First-principles data

| compound | system | functional | remark | surface energy σ (mean of both faces, relative to the equally strained crystal) [J/m²] | relative energy (unstrained monoclinic P21/c bulk taken as zero) [meV per cation] | E_rel of the parent bulk at equal strain (ref. unstrained bulk m-phase, P21/c) [meV per cation] | absolute electrostatic potential energy difference between the vacuum regions on either side of the slab [eV] |
|---|---|---|---|---|---|---|---|
| isolated slab with 6 metal-atom layers built from bulk P21/c HfO₂ in the (010) orientation | biaxially strained by -1.5%, no adsorbates | PBEsol on r²SCAN+rVV10 geometries | not checked against measurements | 1.5 | 401.8 | 14.4 | 0.00 |